Formula  Space group  System  Theory  Remark  Result  observed
WZr3C4  Amm2  -  PET-OMAD-S (machine-learned potential)  -  V/N 15.1 Å^3/atom  -
Rb2Sc2F4Br3Cl  I4mm  -  GLLB-SC  -  calculated E_gap 6.52 eV  -
MgYNO  P4/mmm  -  PET-OMAD-S (machine-learned potential)  -  GH 110.7 GPa; polycrystalline Young's modulus (Hill) 267.8 GPa; C11 282.7 GPa; C12 66.85 GPa; C13 87.99 GPa; C33 342.9 GPa  -
MgHg2SeTe2  P3m1  -  DFT (PBEsol)  -  calculated E_gap 0.00 eV  -
WMoS4  P-6m2  -2% uniaxial strain along [11-20]  r2SCAN+D3(BJ)  -  mean strain normal to the load axis 0.375 %  -
LiCdPTe4  I-4  -2.4% uniaxial strain along [110], other dimensions held  hybrid DFT (HSE06)  -  minimum optical phonon frequency ω_min at the Γ point (imaginary modes negative) 27.64 cm⁻¹  -
AuScS2  R-3m  -  DFT (r2SCAN)  -  minimum optical phonon frequency ω_min at the Γ point (imaginary modes negative) 76.62 cm⁻¹; 300 K lattice thermal conductivity (LTC) transverse to the c axis 6.978 W m⁻¹ K⁻¹  -
NaIn2I3  Immm  -  SCAN+rVV10  -  conduction-band effective mass 0.39 m0  -
B-type Sc2O3  C2/m  +1.5% uniaxial strain along [001]  HISS  -  calculated direct gap Eg,dir 6.357 eV  unstrained Sc2O3 (Ia-3): band gap 5.7 eV
CuAuAgIn  I-4m2  -  AM05  -  heat of formation -0.07 eV per atom  -
BeCd3S4  I-42m  -  DFT (PBEsol)  -  heat of formation -0.74 eV per atom  -
YSc2Ga3N6  P-3m1  -  PET-OMat-S (machine-learned potential)  without LO-TO splitting  ω_max(Γ) 644 cm⁻¹  -